Task: estimate the r²SCAN result for Mg2HgZnTe4 [P3m1] (remark: doubtful).
Answer: lattice thermal conductivity along the c axis at 300 K 1.350 W/(m K)

Task: estimate the DD-r2SCANH+SOC result for Cs2Li4BiSb [Pmm2].
Answer: computed band gap 1.41 eV